Simulation summary

[r2SCAN-D4//ωB97X-D3(BJ)] abstraction SiH4(g) + Cl(g) → SiH3(g) + HCl(g): enthalpy change of the reaction at 298 K = -61.0 kJ/mol
[CCSD(T)//PBE0-D3(BJ)] the gas-phase reaction GaMe2(iPr) → GaHMe2 + propene (remark: not checked against measurements): reaction enthalpy ΔH_r at T = 298 K = 94.1 kJ/mol
[RPBE//PBE0-D3(BJ)] the gas-phase reaction Pt(PF3)4 → Pt(PF3)3 + PF3 (remark: not checked against measurements): reaction enthalpy Δ_rH at T = 298 K = 53.7 kJ/mol
[rev-vdW-DF2//PBE0-D3(BJ)] the gas-phase reaction Pt(acac)2 → Pt(acac)(CH3) + CH3C(O)CHCO, acac: acetylacetonate (remark: not checked against measurements): reaction enthalpy Δ_rH at T = 298 K = 294.9 kJ/mol
[ωB97M(2)//PBE0-D3(BJ)] gas-phase reaction Mo(PhMe)2 → Mo(PhMe) + PhMe (remark: not checked against measurements): reaction enthalpy Δ_rH at T = 298 K = 388.2 kJ/mol
[PW6B95-D3(BJ)//ωB97X-D3(BJ)] gas-phase reaction Zr(N(CH3)2)4 + cyclo[NHSiH2NHSiH2] → Zr(cyclo[NSiH2NHSiH2])(N(CH3)2)3 + HN(CH3)2, second reactant: a molecular model of a silazane ring of two Si; surface modeled: silicon nitride (remark: not checked against measurements; a structure keeps a stray imaginary mode): enthalpy change of the reaction at 298 K = -35.0 kJ/mol
[ωB97M-V//PBE0-D3(BJ)] gas-phase reaction Ti(NMe2)3(OiPr) → Ti(NMe2)3(OH) + propene (remark: not checked against measurements): reaction enthalpy ΔH_r at T = 298 K = 71.0 kJ/mol, Gibbs energy change on reaction at 298 K and 1 bar = 15 kJ/mol, Gibbs energy change on reaction at 500 K and 1 bar = -26 kJ/mol, Gibbs energy change on reaction at 700 K and 1 bar = -67 kJ/mol
[r2SCAN-D4//PBE0-D3(BJ)] gas-phase reaction Nb(NEt2)5 → NbH(NEt2)4 + EtN=CHMe (remark: not checked against measurements): reaction enthalpy ΔH_r at T = 298 K = 114.2 kJ/mol
[r2SCAN-D4//ωB97X-D3(BJ)] the gas-phase ligand exchange NbF5 + Si2H6 → NbHF4 + SiH3SiH2F (remark: not checked against measurements): enthalpy change of the reaction at 298 K = 56.8 kJ/mol
[PBE0-D3(BJ)] gas-phase reaction Pt(MeCp)Me3 + H2O → PtMe3(OH) + MeCpH (remark: not checked against measurements; a structure keeps a stray imaginary mode): reaction enthalpy ΔH_r at T = 298 K = 159.2 kJ/mol, ΔS of reaction at T = 298 K and p = 1 bar = 39 J/(mol K)
[CCSD(T)//PBE0-D3(BJ)] gas-phase reaction Li(dmap) + H2O → Li(OH) + Hdmap, dmap: 1-dimethylamino-2-propoxo (remark: not checked against measurements): reaction enthalpy ΔH_r at T = 298 K = 47.5 kJ/mol
[rev-vdW-DF2//PBE0-D3(BJ)] gas-phase reaction Si(CH3)3(OH) → C2H6 + Si(CH3)(OH) (remark: not checked against measurements): reaction enthalpy Δ_rH at T = 298 K = 212.6 kJ/mol
[r2SCAN-D4//PBE0-D3(BJ)] gas-phase reaction ZnMe(NEtMe) → ZnMe(NHMe) + C2H4 (remark: not checked against measurements): reaction enthalpy ΔH_r at T = 298 K = 90.3 kJ/mol
[RPBE//PBE0-D3(BJ)] the gas-phase reaction Al(C2H5)2(hfac) → Al(C2H5)2 + hfac, hfac: hexafluoroacetylacetonate (remark: not checked against measurements): reaction enthalpy Δ_rH at T = 298 K = 500.1 kJ/mol
[r2SCAN-D4//ωB97X-D3(BJ)] exchange reaction TaI5(g) + SiH2Cl2(g) → TaHI4(g) + SiHCl2I(g) (remark: not checked against measurements): enthalpy change of the reaction at 298 K = 19.3 kJ/mol
[CCSD(T)//ωB97X-D3(BJ)] Rh(CH2CHCH2)(CO) + HI → RhH(CH2CHCH2)I(CO) (gas phase, oxidative addition) (remark: the same calculation in ωB97M-V missed its lab check on transition metals' reaction enthalpies): enthalpy change of the reaction at 298 K = -152.8 kJ/mol
[ωB97M-V//ωB97X-D3(BJ)] gas-phase abstraction Rh(C2H4)2(acac) + OH → Rh(CH3C(O)CHC(CH2)O)(C2H4)2 + H2O, acac: acetylacetonate (remark: this method missed its lab check on transition metals' reaction enthalpies): enthalpy change of the reaction at 298 K = -93.8 kJ/mol, reaction Gibbs energy Δ_rG at 100 °C and 1 bar = -96.9 kJ/mol, reaction Gibbs energy Δ_rG at 200 °C and 1 bar = -98.1 kJ/mol, reaction Gibbs energy Δ_rG at 300 °C and 1 bar = -99.4 kJ/mol, reaction Gibbs energy Δ_rG at 400 °C and 1 bar = -100.7 kJ/mol
[ωB97M(2)//PBE0-D3(BJ)] gas-phase reaction Si2H6 → SiH2 + SiH4: reaction enthalpy ΔH_r at T = 298 K = 221.3 kJ/mol
[r2SCAN-D4//PBE0-D3(BJ)] the gas-phase reaction SnEt4 + H2S → SnEt3(SH) + C2H6 (remark: not checked against measurements): reaction enthalpy ΔH_r at T = 298 K = -102.0 kJ/mol
[r2SCAN-D4//ωB97X-D3(BJ)] gas-phase protolysis Ru(EtCp)(dmpd) + HCl → Ru(EtCp)Cl + Hdmpd, Hdmpd: 2,4-dimethyl-1,3-pentadiene, dmpd: 2,4-dimethylpentadienyl (remark: the same calculation in ωB97M-V missed its lab check on transition metals' reaction enthalpies): enthalpy change of the reaction at 298 K = 108.4 kJ/mol
[CCSD(T)//ωB97X-D3(BJ)] gas-phase insertion reaction of SiH2 with Ta(CH3)3Cl2 giving Ta(SiH2Cl)(CH3)3Cl (remark: the same calculation in ωB97M-V missed its lab check on transition metals' reaction enthalpies; the bond is only partly broken in the product): enthalpy change of the reaction at 298 K = -147.2 kJ/mol
[r2SCAN-D4//PBE0-D3(BJ)] gas-phase reaction MoOCl4 + NH3 → MoOCl3(NH2) + HCl (remark: not checked against measurements): reaction enthalpy ΔH_r at T = 298 K = 30.8 kJ/mol
[PBE0-D3(BJ)] the gas-phase reaction BiH2(OMe) → BiH + MeOH (remark: not checked against measurements; spin-orbit coupling is treated only roughly): reaction enthalpy ΔH_r at T = 298 K = 2.0 kJ/mol, ΔS of reaction at T = 298 K and p = 1 bar = 135 J/(mol K)
[RPBE//PBE0-D3(BJ)] gas-phase reaction Al(N(CH3)2)2(hfac) → Al(N(CH3)2)(hfac) + N(CH3)2, hfac: hexafluoroacetylacetonate (remark: not checked against measurements): reaction enthalpy Δ_rH at T = 298 K = 240.6 kJ/mol